{"formula": "monoclinic Pd₃Ag₂Au₆", "sg": "C2/m, #12", "xc": "DFT-r2SCAN", "ε_2 at 0.5 eV excluding the intraband (Drude) term": 86, "ε_2 at 0.75 eV excluding the intraband (Drude) term": 44, "ε_2 at 1 eV excluding the intraband (Drude) term": 19, "ε_2 at 1.25 eV excluding the intraband (Drude) term": 17, "ε_2 at 1.5 eV excluding the intraband (Drude) term": 16, "ε_2 at 2 eV excluding the intraband (Drude) term": 14}
{"formula": "monoclinic La₄AuSeS₂", "sg": "P2/m, #10", "xc": "r2SCAN+rVV10", "ε_2 at 3 eV excluding the intraband (Drude) term": 3.6, "ε_2 at 5 eV excluding the intraband (Drude) term": 6.1}
{"formula": "monoclinic CaLa₂Au₈", "sg": "C2/m, #12", "xc": "DFT-r2SCAN", "ε_2 at 3 eV excluding the intraband (Drude) term": 8.2, "ε_2 at 5 eV excluding the intraband (Drude) term": 7.0}
{"formula": "Sc6PN2S3", "sg": "C2/m", "xc": "DFT-r2SCAN", "ε_2 at 0.5 eV excluding the intraband (Drude) term": 55, "ε_2 at 0.75 eV excluding the intraband (Drude) term": 22, "ε_2 at 1 eV excluding the intraband (Drude) term": 8.5, "ε_2 at 1.25 eV excluding the intraband (Drude) term": 5.6, "ε_2 at 1.5 eV excluding the intraband (Drude) term": 6.5, "ε_2 at 2 eV excluding the intraband (Drude) term": 4.5}
{"formula": "hexagonal SrRh₆Si₃As", "sg": "P6̄m2, #187", "xc": "DFT-r2SCAN", "ε_2 at 3 eV excluding the intraband (Drude) term": 14, "ε_2 at 5 eV excluding the intraband (Drude) term": 8.3}
{"formula": "TaNbPt", "sg": "Fmm2", "xc": "DFT-r2SCAN", "ε_2 at 0.5 eV excluding the intraband (Drude) term": 53, "ε_2 at 0.75 eV excluding the intraband (Drude) term": 45, "ε_2 at 1 eV excluding the intraband (Drude) term": 38, "ε_2 at 1.25 eV excluding the intraband (Drude) term": 32, "ε_2 at 1.5 eV excluding the intraband (Drude) term": 27, "ε_2 at 2 eV excluding the intraband (Drude) term": 32}
{"formula": "tetragonal NiRh₃Pt₄", "sg": "I4/mmm, #139", "xc": "DFT-r2SCAN", "ε_2 at 3 eV excluding the intraband (Drude) term": 14, "ε_2 at 5 eV excluding the intraband (Drude) term": 4.6}
{"formula": "orthorhombic MgGa₃", "sg": "Pmm2, #25", "xc": "DFT-r2SCAN", "ε_2 at 0.5 eV excluding the intraband (Drude) term": 91, "ε_2 at 0.75 eV excluding the intraband (Drude) term": 102, "ε_2 at 1 eV excluding the intraband (Drude) term": 99, "ε_2 at 1.25 eV excluding the intraband (Drude) term": 56, "ε_2 at 1.5 eV excluding the intraband (Drude) term": 40, "ε_2 at 2 eV excluding the intraband (Drude) term": 21}
{"formula": "alpha-HfSb₂", "xc": "DFT-r2SCAN", "ε_2 at 3 eV excluding the intraband (Drude) term": 20, "ε_2 at 5 eV excluding the intraband (Drude) term": 12}
{"formula": "tetragonal Zr₂Co₂Ir₂ZnIn", "sg": "P4̄m2, #115", "xc": "DFT-r2SCAN", "ε_2 at 0.5 eV excluding the intraband (Drude) term": 34, "ε_2 at 0.75 eV excluding the intraband (Drude) term": 37, "ε_2 at 1 eV excluding the intraband (Drude) term": 22, "ε_2 at 1.25 eV excluding the intraband (Drude) term": 16, "ε_2 at 1.5 eV excluding the intraband (Drude) term": 16, "ε_2 at 2 eV excluding the intraband (Drude) term": 17}
{"formula": "Nb3Ru", "sg": "Cmcm", "xc": "DFT-r2SCAN", "ε_2 at 0.5 eV excluding the intraband (Drude) term": 74, "ε_2 at 0.75 eV excluding the intraband (Drude) term": 70, "ε_2 at 1 eV excluding the intraband (Drude) term": 59, "ε_2 at 1.25 eV excluding the intraband (Drude) term": 55, "ε_2 at 1.5 eV excluding the intraband (Drude) term": 50, "ε_2 at 2 eV excluding the intraband (Drude) term": 37}
{"formula": "tetragonal TaZnGa₂", "sg": "P4/mmm, #123", "xc": "DFT-r2SCAN", "ε_2 at 3 eV excluding the intraband (Drude) term": 14, "ε_2 at 5 eV excluding the intraband (Drude) term": 15}